Simulation summary

Formula, Space group, Theory, Remark, m_h* (harmonic average over directions) [m_0]
Si2CO6, No. 21, PBE+D3, doubtful, 2.436